DFT results

According to HSE06, monoclinic InSb3STe5 [Cm] (remark: doubtful) has a hole conductivity effective mass (directional harmonic mean) of 0.251 m0.

At the rVV10 level, C6H4BCl3N2Se [C2/m] (at 1.5 GPa) (remark: doubtful) shows a hole conductivity effective mass (directional harmonic mean) of 2.042 m0.

According to r2SCAN, In4AlP2Sb3 [C2] has a hole conductivity effective mass (directional harmonic mean) of 0.114 m0.

At the LDA level, rhombohedral YOBr [R-3m] (on the lattice of YOCl) shows a hole conductivity effective mass (directional harmonic mean) of 2.361 m0.

According to r2SCAN, monoclinic Al2Ti2O7 [C2/c] (+1.5% uniaxial strain along [001]) has a hole conductivity effective mass (directional harmonic mean) of 2.362 m0, an E_strain of 0.799 meV atom⁻¹ and a uniaxial stress σ (positive in tension) of 1.615 GPa.

At the MGGAC level, monoclinic C4Se6 [P2_1/c] shows a hole conductivity effective mass (directional harmonic mean) of 1.549 m0.

At the r2SCAN+D3(BJ) level, orpiment (As2S3) (+1% biaxial strain in the (010) plane) shows a hole conductivity effective mass (directional harmonic mean) of 1.172 m0, an E_strain of 1.099 meV atom⁻¹ and an average in-plane stress (σ_xx + σ_yy)/2 (tensile > 0) of 0.817 GPa.

At the r2SCAN level, monoclinic Mg2Pb5S5Se2 [Cm] (-3% uniaxial strain along [010]) shows a hole conductivity effective mass (directional harmonic mean) of 0.296 m0, an E_strain of 4.940 meV atom⁻¹ and a uniaxial stress σ (positive in tension) of -2.099 GPa.

According to TASK, orthorhombic CaScAgTe3 [Cmcm] has a hole conductivity effective mass (directional harmonic mean) of 0.324 m0.

At the SCAN level, tetragonal Hf3TiO8 [P-4m2] (remark: doubtful) shows a hole conductivity effective mass (directional harmonic mean) of 1.224 m0.

According to LDA, hexagonal SnCdSeTe [P6_3mc] (remark: doubtful: the gap is so narrow that the bands may be inverted) has a hole conductivity effective mass (directional harmonic mean) of 0.239 m0.

At the PBEsol level, InAu3O6 [P-1] (remark: doubtful: it relaxed to a cell whose proportions differ from the given one's by over 8%) shows a hole conductivity effective mass (directional harmonic mean) of 1.452 m0, a G_H of 30.42 GPa, a polycrystalline Young's modulus (Hill) of 83.58 GPa, a ν_VRH of 0.374 and a longitudinal sound velocity v_l (polycrystalline) of 3.914 km/s.

According to AM05, tetragonal BaSr3S4 [P4/mmm] has a hole conductivity effective mass (directional harmonic mean) of 0.514 m0, a G_H of 31.39 GPa, a polycrystalline Young's modulus (Hill) of 77.89 GPa, a C11 of 89.47 GPa and a C12 of 43.45 GPa.

According to LMBJ, monoclinic Nb2O5 [C2/m] (+2.25% shear strain between [100] and [010]) has a hole conductivity effective mass (directional harmonic mean) of 1.549 m0.

At the rVV10 level, C6H3Cl2NO2 [P21/m] (at 2 GPa) (remark: doubtful: two programs disagree under rVV10) shows a hole conductivity effective mass (directional harmonic mean) of 3.236 m0.

At the TASK level, monoclinic Ge6SnSi3C6 [Pm] (+2% biaxial strain in the (001) plane, other dimensions held) shows a hole conductivity effective mass (directional harmonic mean) of 0.334 m0.

According to PBEsol, tetragonal Zn4O3S [I-42m] (-0.8% uniaxial strain along [110]) has a hole conductivity effective mass (directional harmonic mean) of 0.431 m0, an E_strain of 0.302 meV atom⁻¹ and a uniaxial stress σ (positive in tension) of -0.835 GPa.

According to r2SCAN, trigonal Ba2MgS3 [P-3m1] has a hole conductivity effective mass (directional harmonic mean) of 0.587 m0, a G_H of 20.43 GPa, a polycrystalline Young's modulus (Hill) of 54.17 GPa, a C11 of 67.98 GPa and a C12 of 45.09 GPa.

According to TASK, PbZn3Se2Te2 [Pmm2] (on the lattice of CdZn3Se2Te2) (remark: doubtful) has a hole conductivity effective mass (directional harmonic mean) of 0.458 m0.

According to HSE06, RbKTiCl6 [I-4] (remark: doubtful) has a hole conductivity effective mass (directional harmonic mean) of 1.737 m0.

At the r2SCAN level, SrPdCl6 [R-3] (remark: doubtful) shows a hole conductivity effective mass (directional harmonic mean) of 2.685 m0.

At the LAK level, tetragonal Sr3Pb2O7 [I4/mmm] (remark: doubtful) shows a hole conductivity effective mass (directional harmonic mean) of 1.054 m0.

At the LDA level, CH6BF4N3 [R3m] (at 6 GPa) shows a hole conductivity effective mass (directional harmonic mean) of 2.569 m0.

At the AK13 level, InAlAs2 [P3m1] shows a hole conductivity effective mass (directional harmonic mean) of 0.293 m0.

According to rVV10, monoclinic AgH4C2N3S2 [P2_1/c] has a hole conductivity effective mass (directional harmonic mean) of 1.228 m0.

At the r2SCAN level, ε-In2S3 (+3.6% shear strain between [11-20] and [1-100]) shows a hole conductivity effective mass (directional harmonic mean) of 0.680 m0, an E_strain of 2.595 meV atom⁻¹ and a shear stress τ of 1.026 GPa.

At the r2SCAN+D3(BJ) level, monoclinic C10H8BrN3O2 [P2_1/m] (+2% biaxial strain in the (001) plane) (remark: doubtful: the k-points may have missed a band edge, or a crossing of bands) shows a hole conductivity effective mass (directional harmonic mean) of 5.239 m0.

According to HSEsol, triclinic C3H6N8 [P-1] (at 1.5 GPa) (remark: doubtful) has a hole conductivity effective mass (directional harmonic mean) of 2.987 m0.

At the PBEsol level, tetragonal YNbO4 [I41/a] (-2% biaxial strain in the (001) plane) (remark: doubtful) shows a hole conductivity effective mass (directional harmonic mean) of 1.831 m0.

At the mTASK level, Mg8SeTe7 [Pmm2] (+4.5% uniaxial strain along [010]) shows a hole conductivity effective mass (directional harmonic mean) of 0.597 m0.

At the HSE06 level, monoclinic Ba2SiO4 [P2_1/m] (-3.6% biaxial strain in the (100) plane, other dimensions held) (remark: doubtful) shows a hole conductivity effective mass (directional harmonic mean) of 4.456 m0.

According to PBEsol, triclinic Ag2AlInSTe3 [P1] has a hole conductivity effective mass (directional harmonic mean) of 0.206 m0.